Calculated properties

Crystal, Functional, Remark, Result
glassy (ZnO)₀.₅₈₆(HfO₂)₀.₂₅₁(ZrO₂)₀.₁₁₅(In₂O₃)₀.₀₄₇, r2SCAN+rVV10, a learned potential made the glass, specific heat capacity in the harmonic approximation at 500 K 0.445 J/(g K); specific heat capacity in the harmonic approximation at 600 K 0.457 J/(g K)
a-W₆₀Zr₂₆Ta₁₄ (at.%), r2SCAN, a learned potential made the glass, specific heat capacity in the harmonic approximation at 100 K 0.114 J/(g K); specific heat capacity in the harmonic approximation at 150 K 0.135 J/(g K); specific heat capacity in the harmonic approximation at 200 K 0.144 J/(g K); specific heat capacity in the harmonic approximation at 250 K 0.148 J/(g K); specific heat capacity in the harmonic approximation at 300 K 0.151 J/(g K); specific heat capacity in the harmonic approximation at 400 K 0.153 J/(g K)
amorphous Si75Al25 oxynitride with 49% N, r2SCAN+rVV10, a learned potential made the glass, specific heat capacity in the harmonic approximation at 100 K 0.201 J/(g K); specific heat capacity in the harmonic approximation at 150 K 0.357 J/(g K); specific heat capacity in the harmonic approximation at 200 K 0.498 J/(g K); specific heat capacity in the harmonic approximation at 250 K 0.619 J/(g K); specific heat capacity in the harmonic approximation at 300 K 0.720 J/(g K); specific heat capacity in the harmonic approximation at 400 K 0.872 J/(g K)
amorphous Ta51Ba25Si17Zr7 oxide, r2SCAN+rVV10, a learned potential made the glass, specific heat capacity in the harmonic approximation at 500 K 0.387 J/(g K); specific heat capacity in the harmonic approximation at 600 K 0.401 J/(g K)
glassy Ge₁₇Si₃₃S₅₀ (at.%), r2SCAN+rVV10, a learned potential made the glass, specific heat capacity in the harmonic approximation at 500 K 0.619 J/(g K); specific heat capacity in the harmonic approximation at 600 K 0.632 J/(g K)
glassy (In₂O₃)₀.₆₅₃(WO₃)₀.₂₁₅(SiO₂)₀.₁₃₂, r2SCAN+rVV10, a learned potential made the glass, specific heat capacity in the harmonic approximation at 100 K 0.166 J/(g K); specific heat capacity in the harmonic approximation at 150 K 0.237 J/(g K); specific heat capacity in the harmonic approximation at 200 K 0.290 J/(g K); specific heat capacity in the harmonic approximation at 250 K 0.330 J/(g K); specific heat capacity in the harmonic approximation at 300 K 0.360 J/(g K); specific heat capacity in the harmonic approximation at 400 K 0.398 J/(g K)
glassy Al₀.₇₇La₀.₂₃O₁.₀₁₈N₀.₃₂₁, r2SCAN+rVV10, a learned potential made the glass, specific heat capacity in the harmonic approximation at 500 K 0.677 J/(g K); specific heat capacity in the harmonic approximation at 600 K 0.709 J/(g K)
glassy Si₀.₅₃B₀.₄₇O₀.₇₇₅N₀.₆₆, r2SCAN+rVV10, a learned potential made the glass, specific heat capacity in the harmonic approximation at 100 K 0.232 J/(g K); specific heat capacity in the harmonic approximation at 150 K 0.388 J/(g K); specific heat capacity in the harmonic approximation at 200 K 0.531 J/(g K); specific heat capacity in the harmonic approximation at 250 K 0.658 J/(g K); specific heat capacity in the harmonic approximation at 300 K 0.769 J/(g K); specific heat capacity in the harmonic approximation at 400 K 0.946 J/(g K)
glassy Ge₂₃Si₆Se₇₁ (at.%), r2SCAN+rVV10, a learned potential made the glass, specific heat capacity in the harmonic approximation at 100 K 0.216 J/(g K); specific heat capacity in the harmonic approximation at 150 K 0.263 J/(g K); specific heat capacity in the harmonic approximation at 200 K 0.289 J/(g K); specific heat capacity in the harmonic approximation at 250 K 0.303 J/(g K); specific heat capacity in the harmonic approximation at 300 K 0.312 J/(g K); specific heat capacity in the harmonic approximation at 400 K 0.321 J/(g K)
glassy (Ta₂O₅)₀.₅₅₉(Al₂O₃)₀.₂₄₃(BaO)₀.₁₉₈, r2SCAN+rVV10, a learned potential made the glass, specific heat capacity in the harmonic approximation at 100 K 0.142 J/(g K); specific heat capacity in the harmonic approximation at 150 K 0.208 J/(g K); specific heat capacity in the harmonic approximation at 200 K 0.259 J/(g K); specific heat capacity in the harmonic approximation at 250 K 0.300 J/(g K); specific heat capacity in the harmonic approximation at 300 K 0.331 J/(g K); specific heat capacity in the harmonic approximation at 400 K 0.373 J/(g K)
glassy (In₂O₃)₀.₈₁₈(SiO₂)₀.₁₈₂, r2SCAN+rVV10, a learned potential made the glass, specific heat capacity in the harmonic approximation at 100 K 0.171 J/(g K); specific heat capacity in the harmonic approximation at 150 K 0.246 J/(g K); specific heat capacity in the harmonic approximation at 200 K 0.303 J/(g K); specific heat capacity in the harmonic approximation at 250 K 0.345 J/(g K); specific heat capacity in the harmonic approximation at 300 K 0.375 J/(g K); specific heat capacity in the harmonic approximation at 400 K 0.414 J/(g K)
amorphous Fe68B14Ga12Zr6, r2SCAN, a learned potential made the glass, specific heat capacity in the harmonic approximation at 500 K 0.446 J/(g K); specific heat capacity in the harmonic approximation at 600 K 0.452 J/(g K)
glassy (MgO)₀.₄₃₁(Al₂O₃)₀.₁₉₈(SiO₂)₀.₃₇₁, r2SCAN+rVV10, a learned potential made the glass, specific heat capacity in the harmonic approximation at 100 K 0.261 J/(g K); specific heat capacity in the harmonic approximation at 150 K 0.438 J/(g K); specific heat capacity in the harmonic approximation at 200 K 0.587 J/(g K); specific heat capacity in the harmonic approximation at 250 K 0.707 J/(g K); specific heat capacity in the harmonic approximation at 300 K 0.803 J/(g K); specific heat capacity in the harmonic approximation at 400 K 0.938 J/(g K)
glassy (In₂O₃)₀.₅₀₄(MgO)₀.₂₈₆(WO₃)₀.₂₁₁, r2SCAN+rVV10, a learned potential made the glass, specific heat capacity in the harmonic approximation at 100 K 0.168 J/(g K); specific heat capacity in the harmonic approximation at 150 K 0.245 J/(g K); specific heat capacity in the harmonic approximation at 200 K 0.305 J/(g K); specific heat capacity in the harmonic approximation at 250 K 0.348 J/(g K); specific heat capacity in the harmonic approximation at 300 K 0.379 J/(g K); specific heat capacity in the harmonic approximation at 400 K 0.419 J/(g K)
amorphous Si94Mg6 oxide, r2SCAN+rVV10, a learned potential made the glass, specific heat capacity in the harmonic approximation at 500 K 0.974 J/(g K); specific heat capacity in the harmonic approximation at 600 K 1.04 J/(g K)
glassy (Al₂O₃)₀.₃₇₄(TiO₂)₀.₃₇₄(ZrO₂)₀.₁₈₇(Bi₂O₃)₀.₀₆₅, r2SCAN+rVV10, a learned potential made the glass, specific heat capacity in the harmonic approximation at 500 K 0.688 J/(g K); specific heat capacity in the harmonic approximation at 600 K 0.718 J/(g K)
glassy Ge₅₀Te₂₃Se₂₇ (at.%), r2SCAN+rVV10, a learned potential made the glass, specific heat capacity in the harmonic approximation at 100 K 0.212 J/(g K); specific heat capacity in the harmonic approximation at 150 K 0.247 J/(g K); specific heat capacity in the harmonic approximation at 200 K 0.263 J/(g K); specific heat capacity in the harmonic approximation at 250 K 0.271 J/(g K); specific heat capacity in the harmonic approximation at 300 K 0.275 J/(g K); specific heat capacity in the harmonic approximation at 400 K 0.280 J/(g K)
amorphous Ti84Zr16 oxide, r2SCAN+rVV10, a learned potential made the glass, specific heat capacity in the harmonic approximation at 100 K 0.221 J/(g K); specific heat capacity in the harmonic approximation at 150 K 0.365 J/(g K); specific heat capacity in the harmonic approximation at 200 K 0.480 J/(g K); specific heat capacity in the harmonic approximation at 250 K 0.566 J/(g K); specific heat capacity in the harmonic approximation at 300 K 0.629 J/(g K); specific heat capacity in the harmonic approximation at 400 K 0.711 J/(g K)
amorphous Sn50Si30Ge20 oxide, r2SCAN+rVV10, a learned potential made the glass, specific heat capacity in the harmonic approximation at 100 K 0.185 J/(g K); specific heat capacity in the harmonic approximation at 150 K 0.276 J/(g K); specific heat capacity in the harmonic approximation at 200 K 0.350 J/(g K); specific heat capacity in the harmonic approximation at 250 K 0.408 J/(g K); specific heat capacity in the harmonic approximation at 300 K 0.453 J/(g K); specific heat capacity in the harmonic approximation at 400 K 0.517 J/(g K)
amorphous Ge21Sb6Se73, r2SCAN+rVV10, a learned potential made the glass, specific heat capacity in the harmonic approximation at 500 K 0.305 J/(g K); specific heat capacity in the harmonic approximation at 600 K 0.307 J/(g K)
glassy Si₀.₇₈Zr₀.₂₂O₁.₁₀₆N₀.₅₉₆, r2SCAN+rVV10, a learned potential made the glass, specific heat capacity in the harmonic approximation at 100 K 0.202 J/(g K); specific heat capacity in the harmonic approximation at 150 K 0.329 J/(g K); specific heat capacity in the harmonic approximation at 200 K 0.438 J/(g K); specific heat capacity in the harmonic approximation at 250 K 0.530 J/(g K); specific heat capacity in the harmonic approximation at 300 K 0.606 J/(g K); specific heat capacity in the harmonic approximation at 400 K 0.718 J/(g K)
glassy (Al₂O₃)₀.₄₉(P₂O₅)₀.₃(B₂O₃)₀.₂₁, r2SCAN+rVV10, a learned potential made the glass, specific heat capacity in the harmonic approximation at 500 K 1.01 J/(g K); specific heat capacity in the harmonic approximation at 600 K 1.08 J/(g K)
a-Fe₆₇Si₁₀B₅P₁₈ (at.%), r2SCAN, a learned potential made the glass, specific heat capacity in the harmonic approximation at 100 K 0.251 J/(g K); specific heat capacity in the harmonic approximation at 150 K 0.355 J/(g K); specific heat capacity in the harmonic approximation at 200 K 0.416 J/(g K); specific heat capacity in the harmonic approximation at 250 K 0.452 J/(g K); specific heat capacity in the harmonic approximation at 300 K 0.475 J/(g K); specific heat capacity in the harmonic approximation at 400 K 0.500 J/(g K)
glassy (SnO₂)₀.₆₆₃(MgO)₀.₃₀₁(Ga₂O₃)₀.₀₃₆, r2SCAN+rVV10, a learned potential made the glass, specific heat capacity in the harmonic approximation at 500 K 0.517 J/(g K); specific heat capacity in the harmonic approximation at 600 K 0.535 J/(g K)